Computed values

compound & case & theory & remark & axial ¹⁸³W hyperfine coupling b (A∥ = a + 2b) [MHz] \\
\hline
monoclinic HfO$_2$ & W$_\text{Hf}$, charge +1, spin 1/2, about C1 symmetry, nucleus: W with 7 O at 1.91 to 2.21 Å, part of the defect and with the most spin & PBEsol on HSE06 geometries & transition-metal guests' couplings missed their lab check; the orbital term is left out, and may be large; the isotropic part lacks core polarization & 35.5 \\